Ba2NbSnO6 (P4/mmm)
functional: PBE
lattice constant a: 4.193 Å
lattice constant c: 8.445 Å
density: 6.513 g/cm³
mean distance to the nearest neighbour: 2.231 Å
shortest distance from Ba to its first shell of neighbours: 2.969 Å
longest distance from Ba to its first shell of neighbours: 2.980 Å